[HSE06] Ba₄Au₅Ge₃ (Cm): N(E) within ~0.4 eV of EF = 0.289 states/eV per atom
[optB86b-vdW] Pt₈Ag₄Se₁₅S (Pm): N(E) within ~0.4 eV of EF = 0.451 states/eV per atom